initially bare GaN(10-10) surface at HBr coverage of 6.1 nm⁻², reaction HBr(g) → HBr(surface, split or whole), surface unit cell of 0.99 nm² by rev-vdW-DF2//r2SCAN+rVV10 (remark: not checked against measurements) -> mean reaction energy between zero coverage and this coverage -2.73 eV, average reaction energy from 4.1 per nm² to this coverage -2.00 eV
non-crystalline Ga-Zn oxide of metal composition Ga:Zn = 1:2, Zn atom (bonded to 4 O; 3.39 Å from the defect) at an O vacancy holding one H (charge -1; as H on metal; the missing O was bonded to 1 Ga and 2 Zn; nearest metals Zn at 1.4 Å, Ga at 1.6 Å, Zn at 2.3 Å, Zn at 3.2 Å and Zn at 3.3 Å) by DFT (r2SCAN) (remark: such values missed their lab check; a learned potential made the glass; metals trap two of the electrons, and in HSE06 such forms are almost never as stable as charge +1) -> ⁶⁷Zn quadrupole coupling constant (C_Q) 39.0 MHz, asymmetry η_Q of the quadrupole coupling tensor 0.87
W vacancies on Si-terminated WSi2(112) (C11b), terminating atoms displaced, lowest energy found at the periodicity of the truncated bulk by DFT (r2SCAN) (remark: not checked against measurements; its lowest form is Si vacancy plus W vacancy plus Si adatom; a lower path may exist; may depend on the cell's size; this form of the face wouldn't be stable in equilibrium) -> abs(ν‡), imaginary mode at the transition state, across [11-1] 2.2 THz
vacancy on the Ga site near the interface of SiO2 on both polar surfaces of Al0.25Ga0.75N, 5.8 Å into the Al0.25Ga0.75N from interface 1, the metal face, (0001), of Al0.25Ga0.75N against SiO2, at a site bonded to 4 N, Fermi level at the VBM of Al0.25Ga0.75N, against α-Ga by hybrid DFT (HSE06) (remark: one site in one model; the defect moves or rebonds away from this site; not converged with the cell's size; an unsure charge correction; a hybrid's energy for a metal is a doubtful reference; not checked against measurements) -> formation energy (q = +4) 4.51 eV
W(CO)6 on 1 ML H-capped Si(110) (one H atop each top Si), undissociated, 0.80 molecules/nm² by r2SCAN+rVV10 (remark: not checked against measurements) -> adsorbate binding energy E_b (more negative = stronger binding) -0.34 eV
p(2×2)-reconstructed Ge(100) slab (initially adsorbate-free, tilted dimers) with Br added at a surface density of 1.6 nm⁻², recoil ejection of GeBr from the surface, single trajectory, recoil energy 6.775 eV, whole GeBr group kicked along the outward surface normal, 3 Ge–Ge bonds to the surface, group's Ge atom 2.18 Å below the topmost atom, 1.28 nm² cell, 0 K by r2SCAN molecular dynamics -> magnetic moment summed over the atomic spheres of the GeBr at 20.48 fs 0.00 μ_B, magnetic moment summed over the atomic spheres of the GeBr at 39.89 fs 0.00 μ_B, magnetic moment summed over the atomic spheres of the GeBr at 61.03 fs 0.00 μ_B, magnetic moment summed over the atomic spheres of the GeBr at 89.19 fs 0.00 μ_B, magnetic moment summed over the atomic spheres of the GeBr at 120 fs 0.06 μ_B, magnetic moment summed over the atomic spheres of the GeBr at 158.44 fs 0.15 μ_B
wurtzite AlN with 8.33% Ca and 8.33% Hf on the cation sublattice, (0001) layer, +1% biaxial strain, one quasi-random Al40Ca4Hf4N48 structure, lowest polarization-inversion path found with no constraint on the path, 48 formula units by DFT (r2SCAN) (remark: not checked against measurements) -> switching barrier E_b 66.1 meV per formula unit
low-cristobalite SiO2 (101) facet carrying trimethylsilyloxy groups at 2.4/nm² and OH at 2.4/nm², O atom (in a molecule with no bond to the surface; bonded to C and Hf; one of 4 alike) of intact adsorbed Hf(OMe)4, coverage 0.61 × 10¹⁴ cm⁻² by r2SCAN ΔSCF on r2SCAN+rVV10 geometries (remark: its lab check passed, but had no case like this; one of several forms of this termination) -> E_B(O 1s) (adsorbate-free surface E_vac = 0, calibrated to one experimental line) 536.44 eV, O 1s binding energy shift relative to the substrate peak -0.83 eV, O 1s core-level shift excluding final-state screening, relative to the same line of the substrate -0.45 eV, final-state contribution to the O 1s core-level shift relative to the substrate peak -0.38 eV
interstitial H at the Σ5 (210)[001] symmetric tilt grain boundary in fcc Cu, 1 H/(0.14 nm² GB), tension ⊥ GB, T = 0 K, fixed lateral cell, 30-site bicrystal, min. width 3.6 Å, GB–GB distance 12 Å, ε vs. clean bicrystal length, tension > 0 by DFT (PBEsol) -> tensile stress at 18% strain 12.3 GPa, tensile stress at 21% strain 13.9 GPa, tensile stress at 24% strain 14.9 GPa, tensile stress at 27% strain 15.7 GPa
rhombohedral LaAlO3, defect pair of Hf on the Al site and Si on the Al site, charge +2, atom: Si with 6 O at 1.78 to 1.82 Å, part of the defect by PBEsol ΔSCF on r2SCAN geometries (remark: such values missed their lab check; the frozen core may make Si's shifts 10 to 20% too large) -> Si 2p binding energy minus that of silicon substituting for aluminum in charge state +1 0.07 eV
β-Si3N4(0001) with 6.0 NH2 and 6.0 NH per nm², band of the skeletal bend at Si bonded to C, N and two O (mixed with the skeletal bend at CH bonded to two C; the 3rd highest in wavenumber of 3 such; one mode per cell) at the reacting site after the step N-H* + SiPh(OMe)3 → N-SiPh(OMe)2* + MeOH, 1.5 nm² cell by r2SCAN+rVV10 (remark: such values missed their lab check in r2SCAN+rVV10; the product may have lower forms; less sure, as it couples to atoms that were held) -> harmonic frequency ω 397 1/cm, harmonic frequency of the deuterated isotopologue (D replacing H) 376 1/cm
non-crystalline In-Zn oxide of metal composition In:Zn = 1:2, O atom (bonded to 1 In and 3 Zn; 3.40 Å from the defect) at an O vacancy (charge +2; the missing O was bonded to 2 In and 2 Zn; nearest metals Zn at 2.2 Å, Zn at 2.7 Å, In at 2.8 Å, In at 3.0 Å and Zn at 3.1 Å) by DFT (r2SCAN) (remark: not checked against measurements; a learned potential made the glass; without the cell's charged background, about 0.2 eV higher per unit of positive charge; with the core hole its sign may differ) -> initial-state ΔBE(O 1s) vs. the O mean in the defect-free film 0.22 eV, initial-state O 1s core-level binding energy shift relative to the same atom in the defect-free structure 0.16 eV
interstitial hydrogen in amorphous indium germanium oxide (In:Ge = 5:1) by HISS (remark: a learned potential made the glass; leaves out levels buried in the valence band) -> inter-site standard deviation of the occupied Kohn-Sham eigenvalue of H, charge -1 0.20 eV
m-ZrO2, defect pair of C on the O site and Nb on the Zr site, charge -2, spin 1/2, on the O site with 4 Zr at a mean 2.21 Å, about C1 symmetry, nucleus: C with 1 Nb at 2.02 Å and 3 Zr at 2.15 to 2.21 Å, part of the defect, 2.02 Å from the atom with the most spin by r2SCAN on HSE06 geometries -> spin-up minus spin-down electron count in the atom's Voronoi cell -0.004 electrons
reaction Mo((CH3)3CN)2(N(CH3)2)2* → Mo(CH3C(CH2)(CH3)N)((CH3)3CN)(N(CH3)2)2* + H* on Mo(321) precovered with 3.0 N(CH3)2 per nm², 1.67 nm² surface supercell by RPBE//rev-vdW-DF2 (remark: the program warned about an electronic state; an adsorbed state may be short-lived; the reactant is unbound in this method, so this means little) -> E_TS − E_IS, with the adsorbed reactant as initial state 5.98 eV
NbSi2 in P6222, Li on Nb's site, rich limits set by the pure elements or spontaneous vacancies, ignoring other compounds by DFT (r2SCAN) (remark: not checked against measurements) -> heat of solution of bulk lithium at the Nb-rich limit 2.68 eV, heat of solution of bulk lithium at the Si-rich limit 1.08 eV
ligand loss from adsorbed Al(N(CH3)2)3Cl to adsorbed Al(N(CH3)2)2Cl plus adsorbed N(CH3)2 on D0₂₃ ZrAl3(110) with Al termination by optB88-vdW//rev-vdW-DF2 (remark: the same calculation in rev-vdW-DF2 missed its lab check) -> E_TS − E_IS, with the adsorbed reactant as initial state 0.38 eV
reaction step Ta(CH3O)(NH2)(ad) → Ta(CH3OH)(NH)(ad) over ε-TaN(10-11) with nitrogen termination by optB88-vdW//rev-vdW-DF2 (remark: the same calculation in rev-vdW-DF2 missed its lab check) -> E_TS − E_IS, with the adsorbed reactant as initial state 1.73 eV
bilayer of WSiGeN4 (N-Si-N-W-N-Ge-N from the bottom) on WSi2N4 sliding from AbBcBbA BaAcAaB to AbBcBbA CbBaBbC stacking, sites labeled bottom to top, uppercase for anions and lowercase for cations, strained to the same lattice parameter by HSE06-D3(BJ) on r2SCAN+rVV10 geometries (remark: not checked against measurements) -> change in the vacuum-to-vacuum electric potential difference, top minus bottom 0.8 mV, 2D ferroelectric polarization (half the magnitude of the out-of-plane dipole change per area on switching) 0.003 pC/m
an extra Ti atom in organosilicate glass (SiCOH) with CH2 as a quarter of its bridges, charge 0, mean over cells' lowest sites by DFT (r2SCAN) (remark: this method missed its lab check; the glass is a bond-switching model) -> distance between Ti and the closest atom 1.82 angstrom
the reaction Rh(CH2CHCH2)(CO)2* + H* → Rh(CO)2* + CH3CHCH2* on Rh(111) precovered with 9.9 H per nm², 1.01 nm² cell by harmonic transition-state theory on RPBE//rev-vdW-DF2 (remark: the saddle has no imaginary mode on a rigid slab; the barrier may be too low, as DFT didn't follow the whole path; DFT didn't follow the whole path; the saddle is mainly another motion than the bond's breaking; may be too fast, as any rise to the separated fragments isn't counted) -> log10 of the forward rate constant in s⁻¹ at 200 °C, per site at unit coverages -3.1, log10 of the forward rate constant in s⁻¹ at 300 °C, per site at unit coverages -0.1, log10 of the forward rate constant in s⁻¹ at 400 °C, per site at unit coverages 2.0
AlH3(N(CH3)3) adsorbed on Al/Rh-terminated RhAl(110) precovered with 5.9 Cl per nm², 1.01 nm² surface supercell by optB88-vdW//rev-vdW-DF2 (remark: the same calculation in rev-vdW-DF2 missed its lab check on clean surfaces; the layer rearranges into a higher form than its reference, and a lower one may exist) -> adsorption energy ΔE_ads (exothermic negative) -2.84 eV
the reaction Ti(N(CH3)2)3Cp(g) + 1/3 Si3H8(g) → TiSi(s) + 3 CH3NCH2(g) + 5/2 C2H4(g) + 1/3 H2(g) by ωB97M(2) with measured sublimation enthalpies and rev-vdW-DF2's formation energy of the solid (remark: the same calculation in ωB97M-V missed its lab check) -> reaction enthalpy ΔH at T = 298 K 3.53 eV
hydroxylated α-Al2O3(0001), with 15.3 bridging OH per nm², reaction O-H* + In(NMe2)3 → O-In(NMe2)2* + HNMe2 (first ligand exchange), 1.37 nm² cell by HSE06-D3(BJ)//r2SCAN+rVV10 -> post-reaction slab LUMO (vs. vacuum, any volatile product removed) -1.02 eV
pristine Ru(0001) slab, band of the C-C stretch of CH bonded to two C and Ru (mixed with the bend of CH bonded to two C and Ru; the highest in wavenumber of 4 such; 2 modes per cell) at the reacting site after the step aniline → NHPh* + H* (aniline dissociates at a bond to H), 1.0 nm² supercell by rev-vdW-DF2 (remark: not checked against measurements; the product may have lower forms) -> infrared intensity per cell for polarization perpendicular to the surface 1.2 km/mol
AlN, defect pair of Be on the Al site and Ca on the Al site, charge -1, spin 1/2, about C1 symmetry, nucleus: Be with 4 N at 1.79 to 1.82 Å, part of the defect, 1.79 Å from the atom with the most spin by hybrid DFT (HSE06) -> p-orbital spin population in the atom's PAW sphere -0.006 electrons
the gas-phase addition RuOF4 + HF → Ru(OH)F5 by transition-state theory with Eckart tunneling on PW6B95-D3(BJ)//ωB97X-D3(BJ) (remark: not checked against measurements; spin-contaminated; needs a change of spin, so may be far slower; another path, which needs no crossing of spins, may set the rate; may be far slower at low pressure) -> log10 of the high-pressure-limit rate constant (cm³ molecule⁻¹ s⁻¹) for the triplet pathway at 100 °C -29.8, log10 of the high-pressure-limit rate constant (cm³ molecule⁻¹ s⁻¹) for the triplet pathway at 200 °C -26.0, log10 of the high-pressure-limit rate constant (cm³ molecule⁻¹ s⁻¹) for the triplet pathway at 300 °C -23.6, log10 of the high-pressure-limit rate constant (cm³ molecule⁻¹ s⁻¹) for the triplet pathway at 400 °C -21.8
amorphous multicomponent oxide with In, Ga and Zn cations in a mole ratio of 3:2:1, In atom (bonded to 6 O; 3.78 Å from the defect) at interstitial H (charge +1; as a hydroxyl; nearest metals In at 2.5 Å, Zn at 2.5 Å, Zn at 2.8 Å, In at 2.9 Å and In at 3.0 Å) by DFT (r2SCAN) (remark: such values missed their lab check, which had only other elements; a learned potential made the glass) -> ¹¹⁵In quadrupolar coupling constant C_Q 161 MHz, asymmetry η_Q of the quadrupole coupling tensor 0.82
ordered In0.25Al0.75P in P-43m, No. 215, Sc on the Al site, alloy with an ordered atomic arrangement by DD-RSH-CAM -> only stable charge state 0.00 e
a-SiO2 (1 OH per 6 Si, Si36O75H6 supercell), reaction Si-OH + H2S → Si-SH + H2O of one molecule with one Si-OH bond, at one 1.62 Å bond picked as typical, with the attacked Si bonded to 4 O, and the leaving O to 1 H and 1 Si at an angle of 114° to the bond, with the molecule beside it, before it reacts by r2SCAN+rVV10 (remark: the glass is a bond-switching model) -> Si(attacked)–O(leaving) distance 1.63 angstrom, Si(attacked)–S(molecule) distance 4.01 angstrom, interatomic distance between the reacting molecule's S and the migrating H 1.34 angstrom, d(O_leaving–H_transferred) 3.85 angstrom
non-crystalline In-Ga oxide of metal composition In:Ga = 2:1, O atom (bonded to 1 In and 2 Ga; to 2 In and 2 Ga without the defect; 2.91 Å from the defect) at an O vacancy (charge 0; the missing O was bonded to 2 In and 2 Ga; nearest metals In at 1.8 Å, Ga at 1.8 Å, In at 2.1 Å, Ga at 2.3 Å and Ga at 3.7 Å) by DFT (r2SCAN) (remark: not checked against measurements; a learned potential made the glass; with the core hole its sign may differ) -> initial-state ΔBE(O 1s) vs. the O mean in the defect-free film -0.02 eV, initial-state O 1s core-level binding energy shift relative to the same atom in the defect-free structure 0.05 eV
P substituting for Cu at the coincidence interface of Al-terminated θ-CuAl2(001) with Ti(0001), one solute atom per 1.08 nm², with Ti strained 0.1% and -3.6% to fit a 3:15 surface-cell match at 15° rotation by RPBE (remark: the same calculation in r2SCAN missed its lab check; an idealized interface, with no sites tried inside the Ti; the partner has distorted; the interface was relaxed in a higher electronic state; the conductor would break within itself first; the fracture surfaces are metastable) -> Rice-Wang change in work of separation per solute atom, solute on the CuAl2 fracture surface (negative if embrittling) 0.61 eV